{"formula": "monoclinic ZrO2", "sg": "No. 14", "case": "Ge replacing Zr, electrically neutral", "xc": "DFT (PBEsol)", "7th shortest Ge–O interatomic distance [angstrom]": 2.83, "spring constant along the line from germanium to the 7th closest oxygen atom [eV/Å²]": -1.6}